{"compound": "MoI4* on Si-terminated tetragonal MoSi2(112) precovered with 16.9 Si*/nm²", "system": "1.24 nm² cell", "method": "rev-vdW-DF2", "remark": "the surface itself rearranges; the layer rearranges into a lower form than its reference; the layer has a lower arrangement that the search missed", "shortest Mo–Si bond length between adsorbate and surface [Å]": 2.48, "shortest I–Si bond length between adsorbate and surface [Å]": 2.66, "length of the longest Mo-I bond within the adsorbed species [Å]": 2.88}